When Ba2Hg3Tl3 (space group R3m, rhombohedral) is calculated with r2SCAN meta-GGA, the calculated bandgap energy is 0.00 eV.

When Y3Au3Sb4 (space group I-43d) is calculated with HSE06 hybrid DFT, the calculated bandgap energy is 0.98 eV.

We ran r2SCAN+rVV10 on I3NdSc (space group C2/m, monoclinic) (remark: 4f levels left out) and found that its calculated bandgap energy is 0.44 eV.

We ran HSE06 hybrid DFT on Ge5Te6 (space group C2/m, monoclinic) and found that its calculated bandgap energy is 0.00 eV.